{"compound": "CrFeO3", "space_group": "#161", "system": "+2% biaxial strain in the (0001) plane", "method": "SevenNet-0 (machine-learned potential)", "V/N [A^3/atom]": 10.6}
{"compound": "IrPdGeSi", "space_group": "Pm", "system": "+2.4% biaxial strain in the (100) plane, other dimensions held", "method": "MACE-MPA-0 (machine-learned potential)", "energy relative to the unstrained structure [meV/atom]": 17.56, "avg. in-plane stress (+ = tension) [GPa]": 7.034}
{"compound": "PdNi3Si4", "space_group": "#26", "method": "SevenNet-l3i5 (machine-learned potential)", "ΔEf [eV atom⁻¹]": -0.50}
{"compound": "Zn2InAl3O8", "space_group": "#8", "system": "-4.5% biaxial strain in the (010) plane, other dimensions held", "method": "PBE", "energy relative to the unstrained structure [meV/atom]": 61.39, "avg. in-plane stress (+ = tension) [GPa]": -22.24}